DFT results

K2SnGeCl6 (space group Pm); SevenNet-0 (machine-learned potential) (remark: without LO-TO splitting); ω_max(Γ) 294 cm^-1